Calculated properties

Compound, Symmetry, Case, Theory, Remark, Result
Heusler Ni2HfAl, Fm-3m, structure optimized with r2SCAN, LAK + Boltzmann transport with a constant relaxation time, the same calculation in r2SCAN missed its lab check on Hall coefficients for a constant mean free path; the mean Hall coefficient's sign depends on the scattering that is assumed, ordinary Hall coefficient for ωcτ ≪ 1 at 295 K (RH < 0 for electrons) 0.245 ×10⁻¹⁰ m³/C
Si(111) covered by 1 ML H (one per top Si atom), -, "etch step (*Si)Si(OH)3 + HF(g) → *SiH + SiF(OH)3(g) (HF breaking the last Si-Si back bond; once the site has reacted with 2 H2O), 1.15 nm² supercell", transition-state theory on HSE06-D3(BJ)//r2SCAN+rVV10, r2SCAN+rVV10 missed its lab check on barriers, "common logarithm of the reaction frequency per free site in s⁻¹ at 25 °C, gas supplied at 1 Torr -19.1; common logarithm of the reaction frequency per free site in s⁻¹ at 250 °C, gas supplied at 1 Torr -9.9; common logarithm of the reaction frequency per free site in s⁻¹ at 600 °C, gas supplied at 1 Torr -5.0; log10 of the unimolecular rate constant in s⁻¹ at 25 °C, adsorbed state to transition state -16.8; log10 of the unimolecular rate constant in s⁻¹ at 250 °C, adsorbed state to transition state -4.4; log10 of the unimolecular rate constant in s⁻¹ at 600 °C, adsorbed state to transition state 2.3"
"single Ir adatom at a B-type step on Ir(111) with 50% Al in the edge row, at every other site", -, -, r2SCAN+rVV10, "the adatom is metastable, as it's lower once it enters or rearranges the surface; the added element's arrangement is assumed", energy at the lower step edge relative to the terrace -1.091 eV
gas-phase dissociation Ta(NEt2) → Ta + NEt2, -, -, B2GP-PLYP-D3(BJ)//ωB97X-D3(BJ), not checked against measurements; spin-contaminated; an atom's spin-orbit lowering may be too small, bond dissociation energy at 0 K 3.59 eV
gaseous MnO2⁻, -, "quintet, anion of: manganese dioxide", ωB97X-D3(BJ), -, "ω_1 (harmonic, 3 modes in ascending order) 226 1/cm; ω_2 (harmonic, 3 modes in ascending order) 846 1/cm; ω_3 (harmonic, 3 modes in ascending order) 913 1/cm"
ScCu2Si2, I4/mmm, r2SCAN structure, HSE06 + Boltzmann transport with a constant mean free path, the same calculation in r2SCAN missed its lab check, effective carrier density derived from the magnitude of the averaged Hall coefficient at 295 K 3.79 ×10²² cm⁻³; carrier Hall mobility normalised to a mean free path of 1 nm at 295 K 0.892 cm2/V·s
gas-phase silylation RhCp(CO)2 + SiH4 → Rh(SiH3)(CO)2 + CpH, -, -, PBE0-D3(BJ)//ωB97X-D3(BJ), not checked against measurements; a lower saddle may exist, relative enthalpy ΔH of the singlet TS in step 2 of 2 at 298 K (separated reactants as zero) 117.1 kJ mol⁻¹
Lu8Te, P-62m, structure optimized with r2SCAN, PBEsol + Boltzmann transport with a constant mean free path, not checked against measurements, "[ρ(B) − ρ(0)]/ρ(0) (orbital, B ⊥ J, mean of three axes, Bλ = 100 T nm) 1.5 %; [ρ(B) − ρ(0)]/ρ(0) (orbital, B ⊥ J, mean of three axes, Bλ = 1000 T nm) 48 %; orbital contribution to the longitudinal magnetoresistance at Bλ = 100 T nm, averaged over x, y and z 0.62 %; orbital contribution to the longitudinal magnetoresistance at Bλ = 1000 T nm, averaged over x, y and z 17 %"
the reaction CCCC* → CCC* + C* on Al-terminated Al3Ti(110), -, -, rev-vdW-DF2, not checked against measurements, energy of reaction with all species adsorbed separately -0.61 eV
amorphous phase of MgSiO3, -, "reaction Si-O + NH3 → Si-NH2 + H-O of one molecule with one Si-O bond, at one 1.56 Å bond picked for a low transition state and for a low product, with the attacked Si bonded to 4 O, and the leaving O to 1 Si and 1 Mg at an angle of 135° to the bond, at the transition state", r2SCAN+rVV10, a learned potential made the glass; other bonds change too; the attacked bond doesn't fully break; a higher saddle may lie on the way, imaginary frequency (rest of the glass fixed) 225 1/cm; distance between the attacked Si and the leaving O 1.69 Å; distance between the attacked Si and the N of the molecule 2.23 Å; r(N_mol···H_transferred) 1.87 Å; separation between the departing oxygen and the hydrogen being transferred 0.98 Å
OH-terminated amorphous SiO2 (4.1 OH nm⁻²), -, "reaction [C2H3O2]* + Ru(EtCp)(dmpd) → dmpd* + [C2H3O2]Ru(EtCp) (Ru(EtCp)(dmpd) = (2,4-dimethylpentadienyl)(ethylcyclopentadienyl)ruthenium) at a full inhibitor layer of acetic acid (bound by AcOH + OH* → C2H3O2* + H2O; 3.4 per nm²), less one molecule per cell,, 1.45 nm² surface unit cell, gas-phase pressure of 10 Pa", transition-state theory on ωB97M-V//r2SCAN+rVV10, "not checked against measurements; a higher saddle may lie on the way; from a constrained structure, not a true saddle; one patch of a glass that a learned potential made; the slab has a lower form; with estimated vibrations", "base-10 logarithm of the per-site net rate in s⁻¹ at 150 °C, assuming no competing reactions -42.8; base-10 logarithm of the per-site net rate in s⁻¹ at 250 °C, assuming no competing reactions -34.9; base-10 logarithm of the per-site net rate in s⁻¹ at 350 °C, assuming no competing reactions -29.5"
clean Ru(0001), -, "reaction [C4H7O]* + MoCl5 → Cl* + [C4H7O]MoCl4* at a full inhibitor layer of butanal (bound by butanal → C4H7O* + ½ H2; 3.8 per nm²), 1.57 nm² surface unit cell, gas-phase pressure of 10 Pa", transition-state theory on r2SCAN+rVV10, "not checked against measurements; from a constrained structure, not a true saddle; the adsorbed precursor is ionized, so this holds only at about one per cell; the rate leaves out the wait in a deeper state, so may be far too fast; the top may be a constrained point on the way into the layer; with estimated vibrations", Arrhenius parameter Ea for the rate constant from the adsorbed state at 400 °C 0.10 eV; log10 of the first-order pre-exponential factor for reaction of the adsorbed species in s⁻¹ at 400 °C 12.2; log10(k/s⁻¹) from the adsorbed state at 400 °C 11.5